Computed values

crystal  system  theory  P Hirshfeld charge [e]  least positive Hirshfeld charge on one methylamido ligand [e]  most positive Hirshfeld charge on one methylamido ligand [e]  P Hirshfeld spin population  lowest Hirshfeld spin population on one methylamido ligand  highest Hirshfeld spin population on one methylamido ligand
gaseous P(NHMe)3⁺  doublet, cation of: tris(methylamino)phosphine  ωB97X-D3(BJ)  0.45  0.17  0.19  0.49  0.15  0.19